gaseous TiCl3(NH2) (name: amidotrichlorotitanium) was studied in CCSD(T)//ωB97X-D3(BJ) (remark: not checked against measurements), where its vertical ionisation energy (VIE) equals 10.52 eV, its IE_ad equals 9.85 eV, its VEA equals 1.62 eV and its electron affinity E(optimized neutral) − E(optimized anion) equals 2.14 eV. gaseous InMe(AsH3) (name: (arsine)(methyl)indium) was studied in B2GP-PLYP-D3(BJ)//ωB97X-D3(BJ) (remark: not checked against measurements), where its vertical ionisation energy (VIE) equals 7.15 eV, its IE_ad equals 6.86 eV and its VEA equals 0.03 eV.